Simulation summary

Ag1 F1 O2 (space group C2221) | r²SCAN shifted to the HSE06 gap | a-axis refractive index at 589 nm: 2.15 | refractive index for 589 nm light polarised parallel to the b-axis: 3.00 | refractive index n in the crystallographic c direction at λ = 589 nm: 2.29
Hf1 Mn4 Nb1 (space group P-3m1) | r2SCAN meta-GGA | size of the spin moment per hafnium atom with spin-orbit interaction included: 0.17 μB
Cu2 S4 Sb1 Zn1 (space group I-42m) | r2SCAN meta-GGA | plasma frequency: 1.96 eV | rms band velocity at the Fermi level: 2.69 ×10⁵ m/s | ρλ: 36.5 ×10⁻¹⁶ Ω m² | lowest plasma frequency ω_p: 1.21 eV | largest principal value of ω_p: 2.24 eV | electrical resistivity times electron mean free path (ρ·λ) for transport along the best axis: 29.5 ×10⁻¹⁶ Ω m²
MgCo (space group Fd-3m) | r²SCAN with spin–orbit coupling | net spin magnetization: 0.61 T